DFT results

fluorinated β-Ga2O3(010), with 2.9 terminal F and 8.7 bridging F per nm², band of the antisymmetric Ga-F stretch of F bonded to two Ga (4 modes per cell), 1.4 nm² cell by GGA-PBEsol -> mean length of the stretching bonds 1.852 Å